Within r2SCAN+rVV10, IBrCl5 in C2 is found to have a principal EFG component V_zz at the Br site of 127 ×10²¹ V/m², a Br quadrupolar asymmetry parameter η_Q of 0.06, an abs(C_Q) for Br of 947 MHz and a Br NQR frequency ν_NQR (highest line) of 474 MHz.
Within DFT (r2SCAN), LiDyS2 in R-3m is found to have an average volume of lithium atoms by Bader partitioning of 3.9 Å3, an average volume of dysprosium atoms by Bader partitioning of 15.2 Å3 and an average volume of sulfur atoms by Bader partitioning of 31.1 Å3.